Calculated properties

At the B3LYP-D4/C-PCM level, the first transition state in the aqueous cleavage of the Sc-N bond of ScF2(H2O)-NHSc(OH)2(H2O) (a cluster model of ScN) by H2O2 (keeping its O-O bond) (3 further explicit waters, etchant at 1 mol/L, a path on which the metal first binds the new group; at this point: Sc-O forms and H transfer) shows a Sc–N distance to the leaving group of 2.145 angstrom, a magnitude of the imaginary wavenumber of 128 cm^-1, a length of the partially formed Sc-O bond of 3.010 angstrom and a ∠(forming bond, bond to LG) of 90 degrees.